Computed values

Calculations on the reaction SiH2I2(g) → SiH2I* + I* (dissociative adsorption; the two halves go to neighbouring atoms of two dimers in one row) at whichever two nearby dimer atoms give the lowest path (bare Si and bare Si) on clean Si(001)-(2×1) (surface supercell of 2.36 nm²) with r2SCAN+rVV10 (remark: not checked against measurements; a state with two lone dangling bonds may have a lower, spin-polarized form) yield a reaction energy ΔE, separated reactants → product of -2.92 eV. With HSE06-D3(BJ)//r2SCAN+rVV10, we obtain for the reaction [C2H3O2]* + Hf(MeCp)2Me2 → Me* + [C2H3O2]Hf(MeCp)2Me (Hf(MeCp)2Me2 = dimethylbis(methylcyclopentadienyl)hafnium) at a full inhibitor layer of acetic acid (bound by AcOH + OH* → C2H3O2* + H2O; 3.4 per nm²), less one molecule per cell, on amorphous SiO₂ film surface with an areal OH density of 4.1/nm² (supercell area of 1.45 nm²) (remark: not checked against measurements; one patch of a glass that a learned potential made; the slab has a lower form) a ΔE, separated reactants → adsorbed products of -1.78 eV and a ΔE, separated reactants → separated products of -0.64 eV. Calculations on the reaction cyclo[C(CH2CH3)CH(O)CHCHCHCH]* → PhEt* + O* on Ru(10-15) (PhEt: ethylbenzene) with RPBE//rev-vdW-DF2 (remark: not checked against measurements) yield a ΔE_r (each adsorbed species calculated separately) of -1.69 eV. With r2SCAN+rVV10//rev-vdW-DF2, we obtain for the CH₂NH₂(a) → CH₂NH(a) + H(a) step on the C49-TiSi₂(021) slab terminated by Si (bulk cell with a < c < b) (remark: not checked against measurements; the surface itself rearranges) a ΔE_r (each adsorbed species calculated separately) of 0.04 eV. Calculations on the reaction H* + H* → H2(g) (recombinative desorption) at the two atoms of one dimer (Ge-H and Ge-H) on H-covered Ge(001)-2×1, strained by +1.5% in its plane (2.64 nm² cell) with HSE06-D3(BJ)//r2SCAN+rVV10 with a ωB97M-V cluster correction (remark: not checked against measurements) yield an overall reaction energy, products separated of 1.51 eV, a reaction energy with products still adsorbed of 1.42 eV and a product desorption energy of 0.08 eV. Calculations on the reaction Hacac → acac* + H* (by O-H scission; Hacac = acetylacetone (enol)) on amorphous HfO₂ film surface with an areal OH density of 6.7/nm² (supercell area of 1.19 nm²) with rev-vdW-DF2//r2SCAN+rVV10 (remark: not checked against measurements; one patch of a glass that a learned potential made) yield a ΔE, separated reactants → adsorbed products of -1.01 eV. Calculations on the reaction Ni(CH2CHCH2)2* + H* → Ni(CH2CHCH2)* + CH3CHCH2* on Ni-terminated δ-Ni2Si(100) (axes b < a < c) with RPBE//rev-vdW-DF2 (remark: this method puts whole depositions too far uphill) yield a ΔE_r (each adsorbed species calculated separately) of -1.01 eV. With r2SCAN+rVV10, we obtain for the reaction [C2H3O2]* + MoO2Cl2 → Cl* + [C2H3O2]MoO2Cl* at a full inhibitor layer of acetic acid (bound by AcOH + OH* → C2H3O2* + H2O; 4.5 per nm²), less one molecule per cell, on m-ZrO₂(1̄11) hydroxylated with 4.5 bridging OH nm⁻² (supercell area of 1.33 nm²) (remark: not checked against measurements; in the adsorbed product the ligand only bridges to the surface) a ΔE, separated reactants → adsorbed products of -0.67 eV. Calculations on the reaction [C5H14NSi]* + Mo(MeCp)(CO)2(NO) → MeCp* + [C5H14NSi]Mo(CO)2(NO)* (Mo(MeCp)(CO)2(NO) = dicarbonyl(methylcyclopentadienyl)(nitrosyl)molybdenum) at a full inhibitor layer of (dimethylamino)trimethylsilane (bound by SiMe3(NMe2) → SiC5H14N* + ½ H2; 2.0 per nm²) on bare Mo(110) (1.54 nm² cell) with optB88-vdW//r2SCAN+rVV10 (remark: not checked against measurements) yield a ΔE, separated reactants → adsorbed products of 0.96 eV. With rev-vdW-DF2, we obtain for the elementary step Ir(CH₂CHCH₂)₂* + * → Ir(CH₂CHCH₂)* + CH₂CHCH₂* on Ir(211) (remark: this method puts whole depositions too far uphill) a ΔE_r (each adsorbed species calculated separately) of -0.70 eV. With rev-vdW-DF2//r2SCAN+rVV10, we obtain for the reaction GaMe3 → GaMe2* + Me* (dissociative adsorption) on bare Rh(111) (0.99 nm² cell) (remark: not checked against measurements; its electronic state is in doubt; other bonds change too; r2SCAN+rVV10's magnetism here may be an artefact) a reaction energy ΔE, separated reactants → product of -2.40 eV. Calculations on *W(C₂H₄) → *W + *C₂H₄ on W(110) with r2SCAN+rVV10//rev-vdW-DF2 (remark: this method puts whole depositions too far uphill) yield a ΔE_r (each adsorbed species calculated separately) of -0.18 eV. Calculations on *CH₂NH₂ → *CHNH₂ + *H over Ni(111) with rev-vdW-DF2 (remark: not checked against measurements) yield a ΔE_r (each adsorbed species calculated separately) of -0.01 eV. Calculations on the reaction SnH3* + H* → SnH2* + H2(g) (elimination from an adsorbed fragment; the group's H leaves with the other site's H) at neighbouring atoms of two dimers in one row (Ge-SnH3 and Ge-H) on otherwise H-terminated Si(001)-(2×1) (surface supercell of 2.36 nm²) with HSE06-D3(BJ)//r2SCAN+rVV10 (remark: not checked against measurements; its electronic state is in doubt; the path's product lies well above the lowest) yield a reaction energy with products still adsorbed of 1.73 eV and a product desorption energy of 0.06 eV. Calculations on the reaction O-H* + Ru(tmm)(CO)3 → O-Ru(CO)3(tmm·H)* (Ru(tmm)(CO)3 = tricarbonyl(trimethylenemethane)ruthenium) at a full inhibitor layer of trimethoxy(propyl)silane (bound by Si(nPr)(OMe)3 + H* → SiC5H13O2* + CH4O; 1.8 per nm²) on O-covered TiN(111) (1 ML O in the sites the next N layer would occupy), 1/3 of the O carrying H (supercell area of 1.62 nm²) with r2SCAN+rVV10 (remark: not checked against measurements) yield a ΔE, separated reactants → adsorbed products of 0.68 eV. Calculations on the reaction OctPO3H2 → C8H18O3P* + H* (by O-H scission; OctPO3H2 = octylphosphonic acid) on amorphous Al₂O₃ film surface with an areal OH density of 7.2/nm² (supercell area of 2.22 nm²) with HSE06-D3(BJ)//r2SCAN+rVV10 (remark: not checked against measurements; one patch of a glass that a learned potential made; other bonds change too; the slab has a lower form) yield a reaction energy to the adsorbed products relative to the separated reactants (annealed surface) of -2.81 eV.